{"formula": "S1 Sc2 Se2", "sg": "R3m", "xc": "rev-vdW-DF2", "hole effective mass (harmonic mean over directions) [m_e]": 0.509, "Voigt–Reuss–Hill shear modulus [GPa]": 21.68, "E_Hill [GPa]": 54.42, "C11 [GPa]": 105.7, "C12 [GPa]": 26.99}
{"formula": "Cd3 Ge1 O4", "sg": "P1", "xc": "HLE17", "hole effective mass (harmonic mean over directions) [m_e]": 0.745, "median optical excitation energy [eV]": 5.284}
{"formula": "C16H8F6O6S2", "sg": "P-1", "case": "at 0.5 GPa", "xc": "N12", "remark": "doubtful", "hole effective mass (harmonic mean over directions) [m_e]": 3.279}
{"formula": "C22H12N2O2S", "sg": "P-1", "case": "at 1 GPa", "xc": "optB88-vdW", "remark": "doubtful", "hole effective mass (harmonic mean over directions) [m_e]": 6.031}